IrAsTe in P2$_1$3 was studied in mBEEF (remark: doubtful: it includes the strain energy of another functional's geometry), where its ΔH$_f$ equals -0.51 eV per atom.
Bi$_2$STeCl$_2$ in P3m1 was studied in PET-OMat-S+D3(BJ) (machine-learned potential), where its ΔH$_f$ equals -0.75 eV per atom.
Within OFR2, ScZr$_5$Ru$_4$ in P4/mmm (remark: doubtful: it includes the strain energy of another functional's geometry) is found to have a ΔH$_f$ of -0.48 eV per atom.
Within DFT-LDA, Mg$_2$RhAl$_3$ in R$\bar{3}$m (remark: doubtful: it includes the strain energy of another functional's geometry) is found to have a ΔH$_f$ of -0.42 eV per atom.
Within r2SCAN-L, TiW$_5$PtAl in Pmm2 is found to have a ΔH$_f$ of -0.10 eV per atom.
Within MACE-MPA-0 (machine-learned potential), MnAu$_8$Cu$_2$ in C2/m is found to have a ΔH$_f$ of -0.05 eV per atom.
wolframite-type ScTaO4 in P2/c was studied in RPA@r2SCAN, where its ΔH$_f$ equals -3.45 eV per atom.
CaBSi in P-6m2 was studied in PET-OMat-S (machine-learned potential), where its ΔH$_f$ equals -0.36 eV per atom.
Li$_4$CaSb$_2$ in R$\bar{3}$m was studied in HSE06 hybrid DFT, where its ΔH$_f$ equals -0.87 eV per atom.
VWO$_4$ in I4$_1$md was studied in WC (remark: doubtful: it includes the strain energy of another functional's geometry), where its ΔH$_f$ equals -2.33 eV per atom.
Within PET-MAD-S 1.6 (machine-learned potential), CaTi$_2$N$_3$ in Immm is found to have a ΔH$_f$ of -1.75 eV per atom.
Within DFT (PBEsol), VRu$_2$Ga in P4$_2$/mmc is found to have a ΔH$_f$ of -0.41 eV per atom.
Within r2SCAN+SOC, YPt$_2$Ge in Pnma is found to have a ΔH$_f$ of -1.08 eV per atom.
BaIr$_2$Sn$_2$ in Fddd was studied in r2SCAN meta-GGA, where its ΔH$_f$ equals -0.45 eV per atom.
Li2PbS2Se in Cmc21 was studied in HSE06 hybrid DFT, where its ΔH$_f$ equals -0.79 eV per atom.
Within TM, W2O3I4 in C2/m (remark: doubtful: it includes the strain energy of another functional's geometry) is found to have a ΔH$_f$ of -1.17 eV per atom.